Calculated properties

* Zn₆S₃SeTe₂ (space group No. 156): DFT-LDA computed electronic band gap 0.22 eV
* YTaO₄ (space group No. 115): r2SCAN0 computed electronic band gap 5.00 eV; vs measured: YTaO4 (phase not stated): optical gap 5.2 eV (luminescence excitation spectrum)
* Zn₂HfSnO₆ (space group No. 146), +3% [0001]/[11-20] shear strain: HSE06@PBE (remark: doubtful: the step to a band edge, which was taken from another method's bands, may not hold here) computed electronic band gap 4.26 eV
* Al₄PAs₃ (space group No. 25): GW (G0W0@PBE) computed electronic band gap 1.98 eV
* FeB (space group No. 62), +1.2% axial strain in the [010] direction: DFT (PBEsol) computed electronic band gap 0.00 eV; vs measured: unstrained FeB (Pnma): band gap 0 eV (a metal, no gap)
* K2PbSnO3 (space group C2): HSE06@PBE (remark: doubtful: the step to a band edge, which was taken from another method's bands, may not hold here) computed electronic band gap 1.91 eV
* hexagonal CoNiP: DFT-LDA computed electronic band gap 0.00 eV
* Zr₃TiN₄ (space group No. 221): DFT (PBE) computed electronic band gap 0.00 eV
* Mg₆ZnO₇ (space group No. 166), under uniaxial strain of +2% in the [11-20] direction, other dimensions fixed: HSE06+D4 computed electronic band gap 5.23 eV
* rock-salt PbTe, +2% axial strain in the [001] direction: GW (G0W0@PBE) computed electronic band gap 1.16 eV; vs measured: unstrained PbTe (Fm-3m): band gap 0.3 eV (298 K)
* LiBr, nanosheet, in-plane εxx = εyy = +0.8%: DFT (PBEsol) computed electronic band gap 5.26 eV
* La₂FeAlO₆ (space group No. 148), -4.5% axial strain in the [0001] direction: DFT (PBE) computed electronic band gap 0.00 eV
* CoTe (space group No. 194), (0001)-plane biaxial strain: -1.5%: DFT (PBE) computed electronic band gap 0.00 eV
* K₂TaNbO₆ (space group No. 99): DFT (PBEsol) computed electronic band gap 1.54 eV; vs measured: KTa0.5Nb0.5O3 (alloy): band gap 3.6 eV
* NbVO₅ (space group No. 8), (001)-plane biaxial strain: -3.6%: RPBE computed electronic band gap 1.97 eV
* Sn₂PtS₂Se₄, nanosheet, in-plane εxx = εyy = +3.2%: HSE06@PBE computed electronic band gap 1.89 eV
* Cd3ZnS4 (space group P3m1): HSE06@PBE computed electronic band gap 2.36 eV
* MgSnSi₂O₇ (space group No. 5), fixed CdSnSi₂O₇ cell: DFT (PBE) computed electronic band gap 2.75 eV
* FeSi-type OsSi (space group No. 198): GW (G0W0@PBE) computed electronic band gap 0.83 eV; vs measured: band gap 0.34 eV (cubic)
* GePb₂C₂Sn (space group No. 156): LAK computed electronic band gap 0.00 eV
* CaCdF4 (space group P4/nmm): DFT-LDA computed electronic band gap 2.13 eV
* Mg₂ZnO₃ (space group No. 139): DFT (PBE) computed electronic band gap 2.28 eV
* InGa₄N₅ (space group No. 160): DFT-LDA computed electronic band gap 0.54 eV; vs measured: In0.20Ga0.80N (alloy, P63mc): band gap 2.4 eV (film, 298 K, n-type, corrected for Fermi energy using interpolated electron mass, resonant Raman scattering)
* SrNaIn₂ (space group No. 225), -0.8% axial strain in the [110] direction: DFT (PBE) computed electronic band gap 0.00 eV